Calculated properties

r2SCAN+rVV10 shifted to the HSE06 gap predicts that SrCaZnSbP (Cmc2_1) has a refractive index at 589 nm for light polarized along a of 3.93, a refractive index n_b at 589 nm of 3.54 and a refractive index along the c axis at 589 nm of 3.58.